crystal & space group & case & method & remark & result \\
\hline
cubic PbSnHfNbO$_6$ & F$\bar{4}$3m, #216 & - & MACE-MPA-0 (machine-learned potential) & - & lowest zone-centre optic mode frequency (negative when imaginary) -131.6 cm-1 \\
monoclinic NaAg$_4$Br$_5$ & C2/m, #12 & +2.4% biaxial strain in the (001) plane & GFN1-xTB (tight binding) & doubtful & hole eff. mass (directional harmonic avg.) 1.006 m0 \\